{"formula": "LuWO₄", "sg": "No. 2", "xc": "r2SCAN+U", "energy of formation [eV/atom]": -2.86}
{"formula": "TlHgSbTe₃", "sg": "No. 36", "xc": "r2SCAN+rVV10", "energy of formation [eV/atom]": -0.20}
{"formula": "spinel ZnIn2O4", "sg": "Fd-3m", "xc": "r²SCAN", "energy of formation [eV/atom]": -1.76}
{"formula": "Cd2GeSiAs4", "sg": "I-4", "xc": "r²SCAN", "energy of formation [eV/atom]": -0.18}
{"formula": "chalcopyrite AgGaTe₂", "xc": "r2SCAN0", "energy of formation [eV/atom]": -0.45, "experiment": "formation enthalpy = -0.3633 eV/atom"}
{"formula": "Al", "sg": "No. 191", "xc": "r²SCAN", "energy of formation [eV/atom]": 0.35}
{"formula": "Ba₃Sr₄O₇", "sg": "No. 71", "xc": "HSE", "energy of formation [eV/atom]": -2.64}
{"formula": "Ge₃Te₂I₂", "sg": "No. 166", "xc": "r2SCAN+rVV10", "energy of formation [eV/atom]": -0.13}
{"formula": "NiGeO₃", "sg": "No. 148", "xc": "r2SCAN+U+rVV10", "energy of formation [eV/atom]": -1.67}
{"formula": "Ge", "sg": "Fm-3m", "case": "no spin", "xc": "r²SCAN", "energy of formation [eV/atom]": 0.58}
{"formula": "Hf2CoCuSn2", "sg": "P3m1", "xc": "r²SCAN", "energy of formation [eV/atom]": -0.36}
{"formula": "AgRh(SO₄)₂", "sg": "No. 12", "xc": "r2SCAN+rVV10", "energy of formation [eV/atom]": -1.19}
{"formula": "In₂Te", "sg": "No. 62", "xc": "r2SCAN+rVV10", "energy of formation [eV/atom]": -0.18, "experiment": "In2Te (phase not stated): formation enthalpy = -19 kcal/mol (298 K)"}
{"formula": "Li₂MnH₄", "sg": "No. 65", "xc": "r2SCANh", "energy of formation [eV/atom]": -0.27}
{"formula": "Sr₃Si₂As₄", "sg": "No. 15", "xc": "r2SCAN+rVV10", "energy of formation [eV/atom]": -1.01}
{"formula": "η-Mo₄Co₂C", "xc": "GGA-PBEsol", "energy of formation [eV/atom]": -0.11}
{"formula": "Y₂Cl₃", "sg": "No. 12", "xc": "r²SCAN", "energy of formation [eV/atom]": -2.17}
{"formula": "ErRuGa₃", "sg": "No. 221", "xc": "r²SCAN", "energy of formation [eV/atom]": -0.64}
{"formula": "Ca₂Au₁₇", "sg": "No. 166", "xc": "r²SCAN", "energy of formation [eV/atom]": -0.26}
{"formula": "Fe2Co3", "sg": "I4/mmm", "xc": "OFR2", "energy of formation [eV/atom]": -0.09}
{"formula": "Sc₂MoO₄(TeO₃)₂", "sg": "No. 14", "xc": "r²SCAN", "energy of formation [eV/atom]": -2.29}
{"formula": "Sc₂CoP", "sg": "No. 38", "xc": "r²SCAN", "energy of formation [eV/atom]": -0.96}
{"formula": "Sr₄Ru₃O₁₀", "sg": "No. 64", "xc": "r²SCAN", "energy of formation [eV/atom]": -2.18}
{"formula": "K₂MgH₄", "sg": "No. 139", "xc": "r²SCAN", "energy of formation [eV/atom]": -0.35}